α-aluminium oxide (R3̄c, No. 167), vacant oxygen site adjacent to oxygen-site nitrogen, defect charge -1, C1 point symmetry / PBEsol at r²SCAN's lattice / mean distance from N to 4 Al neighbours (for the defect's N) 1.858 Å